## low-density amorphous InGaZnO4 (5.24 g/cm³), O atom (bonded to 1 In, 1 Ga and 1 Zn; 2.72 Å from the defect) at interstitial H (charge -1; as a hydroxyl; nearest metals Zn at 2.5 Å, In at 2.7 Å, In at 2.7 Å, Zn at 3.1 Å and In at 3.3 Å)
r2SCAN results
remark: such values missed their lab check; a learned potential made the glass; it may ionize in a larger cell; metals trap two of the electrons, and in HSE06 such forms are almost never as stable as charge +1; includes a lasting rearrangement of the glass
oxygen-17 quadrupolar coupling C_Q: -5.20 MHz
asymmetry parameter η of the electric field gradient tensor: 0.56